{"formula": "RbKTlFeO4", "sg": "I-4", "xc": "PBEsol", "remark": "not the ground state", "net moment [μB/atom]": 0.62}
{"formula": "tetragonal Pd4CoFe (110) surface", "sg": "P4/mmm", "case": "7.6 Å film", "xc": "GAM", "net moment [μB/atom]": 1.12}
{"formula": "tetragonal Cu2CoRu (110) surface", "sg": "P4/mmm", "case": "7.1 Å film", "xc": "r²SCAN", "net moment [μB/atom]": 0.97}
{"formula": "trigonal Ce2O2S (11-20) surface", "sg": "P-3m1", "case": "7.8 Å film", "xc": "PBEsol+SOC", "net moment [μB/atom]": 0.36}
{"formula": "tetragonal CdPd2Ce2", "sg": "P4/mbm", "xc": "PBEsol", "net moment [μB/atom]": 0.23}
{"formula": "NbCrTe5", "sg": "P21/m", "xc": "PBEsol", "net moment [μB/atom]": 0.40}
{"formula": "tetragonal Ga4ZnMn5 (101) surface", "sg": "P4/mmm", "case": "7.9 Å film", "xc": "LDA", "net moment [μB/atom]": 1.48}
{"formula": "Ti3VCo4", "sg": "P4/mmm", "xc": "v2-sregTM", "net moment [μB/atom]": 0.59}
{"formula": "tetragonal RhCoRu2Hf8", "sg": "I4/mmm", "xc": "PBEsol", "net moment [μB/atom]": 0.03}
{"formula": "hexagonal CoFe2Mn (11-20) surface", "sg": "P-6m2", "case": "4.9 Å film", "xc": "HSE06", "net moment [μB/atom]": 2.98}
{"formula": "tetragonal MnSrSi (100) surface", "sg": "P4/nmm", "case": "3.9 Å film", "xc": "HSE06", "net moment [μB/atom]": 1.44}
{"formula": "cubic ReSrF6", "sg": "Fm-3m", "xc": "PBEsol", "net moment [μB/atom]": 0.38}
{"formula": "tetragonal Co8VNbTi6", "sg": "I4/mmm", "xc": "PBEsol", "net moment [μB/atom]": 0.47}
{"formula": "orthorhombic Ga4IrFeY2 (110) surface", "sg": "Amm2", "case": "8.9 Å film", "xc": "HSE06", "remark": "not the ground state", "net moment [μB/atom]": 0.35}
{"formula": "trigonal PtPdRuO6", "sg": "P312", "xc": "SCAN", "net moment [μB/atom]": 0.22}
{"formula": "Fe2Co", "sg": "P-3m1", "case": "(11-20) surface, 7.9 Å film", "xc": "PBEsol", "net moment [μB/atom]": 2.33}